{"formula": "ordered Sn0.5Ge0.5As", "sg": "I-42d", "xc": "HSE06", "density of states within about 0.4 eV of the Fermi energy [states/eV per atom]": 0.189}
{"formula": "Y2Mn2CoNiGe4", "sg": "C222", "xc": "optB88-vdW", "net magnetic moment μ [μB per atom]": 0.6}
{"formula": "ordered ZnS0.5Te0.5", "sg": "P3m1", "case": "under uniaxial strain of +3% in the [11-20] direction", "xc": "PBE0-1/3", "theoretical E_g^dir [eV]": 2.413, "E(ε) − E(0) [meV per atom]": 4.856, "stress along the uniaxial loading direction (positive for tension) [GPa]": 2.112}
{"formula": "Mg2PtAg", "sg": "Fm-3m", "xc": "PBEsol", "density of states within about 0.2 eV of the Fermi energy [states/eV per atom]": 0.315, "Fermi velocity averaged over the Fermi surface [10⁵ m/s]": 10.42, "Voigt–Reuss–Hill shear modulus [GPa]": 34.58, "aggregate Young's modulus Y (VRH) [GPa]": 93.13, "elastic modulus C11 [GPa]": 117.4, "elastic modulus C12 [GPa]": 93.14}
{"formula": "InGa4P3As2", "sg": "R3m", "case": "+1.5% uniaxial strain along [11-20]", "xc": "GFN1-xTB (tight binding)", "E(ε) − E(0) [meV per atom]": 1.398, "stress along the uniaxial loading direction (positive for tension) [GPa]": 1.265}
{"formula": "BaCd2O3", "sg": "P-3m1", "xc": "PET-OMAD-S (machine-learned potential)", "lowest optical-branch frequency at the BZ center (negative for an imaginary mode) [1/cm]": 64.60}
{"formula": "ordered TiTa0.5Nb1.5", "sg": "Cmmm", "xc": "r2SCAN", "D_calc [g/cm^3]": 8.696, "mean nearest-neighbour (NN) spacing [Å]": 2.819, "a-axis length [Å]": 4.612, "lattice constant b [Å]": 13.97, "unit-cell parameter c [Å]": 3.293, "avg. NN distance at the Nb site (8 neighbors) [Å]": 2.844}
{"formula": "GaBNSb", "sg": "Pmc21", "xc": "PBEsol", "remark": "without LO-TO splitting", "highest phonon wavenumber at q = 0 (without LO–TO splitting) [1/cm]": 1161}
{"formula": "LiMgCuSn", "sg": "F-43m", "case": "on the lattice of LiMgPtSn", "xc": "HISS", "density of states within about 0.2 eV of the Fermi energy [states/eV per atom]": 0.128}
{"formula": "CaPt3Al2", "sg": "P6/mmm", "xc": "r2SCAN", "D_calc [g/cm^3]": 10.66, "mean nearest-neighbour (NN) spacing [Å]": 2.647, "a-axis length [Å]": 5.603, "unit-cell parameter c [Å]": 3.891, "average distance between Pt and its 8 nearest neighbours [Å]": 2.666}
{"formula": "VCu", "sg": "P21/m", "xc": "HSE06", "remark": "doubtful", "Fermi velocity averaged over the Fermi surface [10⁵ m/s]": 4.103}
{"formula": "CdZn5SSe5", "sg": "Cm", "case": "sheared by +1.2% between the [001] and [010] axes", "xc": "HSE06", "theoretical E_g^dir [eV]": 2.384}
{"formula": "Ba2CdB2O6", "sg": "C2/m", "case": "under uniaxial strain of +1% in the [010] direction", "xc": "r2SCAN", "remark": "without LO-TO splitting", "highest phonon wavenumber at q = 0 (without LO–TO splitting) [1/cm]": 1227}
{"formula": "LiRhS2", "sg": "P-3m1", "case": "+1.5% shear strain between [0001] and [1-100]", "xc": "r2SCAN", "remark": "without LO-TO splitting", "highest phonon wavenumber at q = 0 (without LO–TO splitting) [1/cm]": 325}
{"formula": "BaFeO3", "sg": "Pm-3m", "case": "-1.5% biaxial strain parallel to (001)", "xc": "LDA+U", "density of states within about 0.2 eV of the Fermi energy [states/eV per atom]": 0.161, "spin polarisation near the Fermi level [%]": 71.50, "maximum local spin moment [Bohr magnetons]": 3.606, "E(ε) − E(0) [meV per atom]": 5.253, "mean in-plane stress σ_∥ (positive = tensile) [GPa]": -4.678}
{"formula": "Ca3YLu2Ni6", "sg": "Cmmm", "case": "in the Ca3YLu2Rh6 lattice", "xc": "HSE12", "theoretical E_gap [eV]": 0.0}